DFT results

MnFe₃ [Cmmm, orthorhombic] by DFT-LDA (remark: without LO-TO splitting) => maximum zone-center phonon frequency (no LO-TO splitting) 286 cm⁻¹
rock-salt vanadium monoxide [Fm3̄m, cubic] by DFT-LDA (remark: not the ground state; doubtful; without LO-TO splitting) => maximum zone-center phonon frequency (no LO-TO splitting) 265 cm⁻¹
TiAlN₂ [P4/mmm, tetragonal] by DFT (PBEsol) (remark: without LO-TO splitting) => maximum zone-center phonon frequency (no LO-TO splitting) 602 cm⁻¹
Ir₄CoCu₄Al₇ [Cmm2, orthorhombic] by MACE-MPA-0 (machine-learned potential) (remark: without LO-TO splitting) => maximum zone-center phonon frequency (no LO-TO splitting) 455 cm⁻¹